formula  theory  remark  dissociation energy D_0 [eV]
formation of separated InH2⁻ and NH3 from the weakly bound fragment complex InH2(NH3)⁻ in the gas phase  ωB97M-V//ωB97X-D3(BJ)  not checked against measurements  0.24
gas-phase dissociation SiEt2Cl⁻ → SiEt2⁻ + Cl  ωB97M-V//ωB97X-D3(BJ)  not checked against measurements  4.98
the gas-phase dissociation Si3H8⁻ → SiH(SiH3)2⁻ + H  ωB97M-V//ωB97X-D3(BJ)  not checked against measurements; the ion is at best metastable  1.31
gas-phase dissociation SbH2(OiPr)⁺ → SbH2⁺ + OiPr  ωB97M-V//ωB97X-D3(BJ)  not checked against measurements; the ion is at best metastable  2.59
removal of one neutral NH2 fragment from the free HfF(NH2)⁻ ion to leave HfF⁻  ωB97M-V//ωB97X-D3(BJ)  not checked against measurements  4.74
the gas-phase dissociation GeCl4⁺ → GeCl3 + Cl⁺  ωB97M-V//ωB97X-D3(BJ)  not checked against measurements  5.42
fragmentation of gaseous RuOBr2⁺ to RuOBr⁺ and a neutral Br atom  ωB97M-V//ωB97X-D3(BJ)  not checked against measurements; a ground state's spin is unsure  2.24
gas-phase dissociation Ge(tBu)Cl3⁺ → GeCl3 + tBu⁺  ωB97M-V//ωB97X-D3(BJ)  not checked against measurements  0.30